Simulation summary

Crystal; System; Method; Remark; Reaction energy per molecule relative to the uncoated surface and gas-phase molecules (negative = favorable) [eV]
clean GaN(10-10); ordered monolayer of the phosphonic acid C6H2F5O3P (R-PO(OH)2 → RPO3H* + H*, R = pentafluorophenyl, H* on a surface anion), 3.04 molecules per nm², 1 per cell; optB88-vdW on rev-vdW-DF2 geometries; "not checked against measurements; protons moved, so the layer isn't quite the equation's product"; -5.90